When an O atom (bonded to 2 In, 1 Ga and 1 Zn at 1.85 to 2.31 Å) in amorphous InGaZnO$_4$ quenched at 270 K/ps (quenched structure 7, no defects) is calculated with r2SCAN with semicore states (remark: such values missed their lab check; a learned potential made the glass), the ¹⁷O quadrupole coupling C_Q (eQV_zz/h) is 3.72 MHz.

We ran LAK on r2SCAN geometries on an O atom (bonded to 1 In, 1 Ga and 1 Zn; 3.37 Å from the defect) at an O vacancy holding one H (charge -1; as H on metal; the missing O was bonded to 1 In, 2 Ga and 1 Zn; nearest metals Ga at 1.6 Å, In at 1.8 Å, Ga at 2.1 Å, Zn at 2.6 Å and Zn at 3.6 Å) in amorphous In-Ga-Zn oxide (In:Ga:Zn = 1:2:1) (remark: such values missed their lab check; a learned potential made the glass; metals trap two of the electrons, and in HSE06 such forms are almost never as stable as charge +1) and found that its ¹⁷O quadrupole coupling C_Q (eQV_zz/h) is 4.36 MHz.

We ran r2SCAN with semicore states on an O atom (bonded to 3 In and 1 Ga at 2.02 to 2.30 Å) in non-crystalline In-Ga oxide of metal composition In:Ga = 3:1 (quenched structure 3, no defects) (remark: such values missed their lab check; a learned potential made the glass) and found that its ¹⁷O quadrupole coupling C_Q (eQV_zz/h) is 1.88 MHz.

We ran LAK on r2SCAN geometries on an O atom (bonded to 4 In; 3.46 Å from the defect) at an O vacancy (charge +2; the missing O was bonded to 3 In; nearest metals In at 2.1 Å, In at 2.2 Å, In at 2.6 Å, In at 2.7 Å and Zn at 3.6 Å) in amorphous phase of In-Ga-Zn-O with 3:1:2 cation stoichiometry (remark: such values missed their lab check; a learned potential made the glass) and found that its ¹⁷O quadrupole coupling C_Q (eQV_zz/h) is 3.80 MHz.

We ran LAK on r2SCAN geometries on an O atom (bonded to 3 In; 3.94 Å from the defect) at interstitial H (charge +1; as a hydroxyl; nearest metals Zn at 2.3 Å, In at 2.6 Å, In at 2.6 Å, Zn at 2.6 Å and In at 3.0 Å) in amorphous phase of In-Ga-Zn-O with 4:2:3 cation stoichiometry (remark: such values missed their lab check; a learned potential made the glass; the structure isn't a minimum in HSE06; includes a lasting rearrangement of the glass) and found that its ¹⁷O quadrupole coupling C_Q (eQV_zz/h) is 3.43 MHz.

When an O atom (bonded to 2 In and 2 Zn; 3.57 Å from the defect) at an O vacancy holding two H (charge 0; as two H on metals; the missing O was bonded to 1 In and 3 Zn; nearest metals Zn at 1.9 Å, Zn at 2.1 Å, In at 2.1 Å, Zn at 2.8 Å and Zn at 3.3 Å) in amorphous phase of In-Ga-Zn-O with 3:1:1 cation stoichiometry is calculated with LAK on r2SCAN geometries (remark: such values missed their lab check; a learned potential made the glass), the ¹⁷O quadrupole coupling C_Q (eQV_zz/h) is -1.53 MHz.